WC run on AuCu3In2 (space group P-6m2) finished: DOS near EF (about ±0.2 eV) = 0.211 states/eV per atom
rVV10 run on Hf3RuN4 (space group R-3m), on the lattice of Hf3NbN4 finished: DOS near EF (about ±0.2 eV) = 0.212 states/eV per atom
DFT (LDA) run on MgCu4Sn (space group F-43m), +2% uniaxial strain along [110] finished: DOS near EF (about ±0.2 eV) = 0.153 states/eV per atom
rVV10 run on PdCoAl4 (space group R-3m), at 10 GPa finished: DOS near EF (about ±0.2 eV) = 0.469 states/eV per atom
WC run on GdPtSn2 (space group P4/mmm) finished: DOS near EF (about ±0.2 eV) = 0.611 states/eV per atom, spin polarization near the Fermi level = -17.62 %, maximum atom-resolved spin moment = 6.937 Bohr magnetons
DFT-PBE run on TiWNa2S4 (space group P3m1), at 1 GPa (remark: doubtful) finished: DOS near EF (about ±0.2 eV) = 0.457 states/eV per atom, maximum atom-resolved spin moment = 0.478 Bohr magnetons
DFT-PBEsol run on ZrMoN2 (space group R-3m), +3.6% shear strain between [11-20] and [0001] finished: DOS near EF (about ±0.2 eV) = 0.551 states/eV per atom, average band velocity magnitude at EF = 4.730 10⁵ m/s
DFT-PBE run on Zr2NbGe6 (space group C222) finished: DOS near EF (about ±0.2 eV) = 0.316 states/eV per atom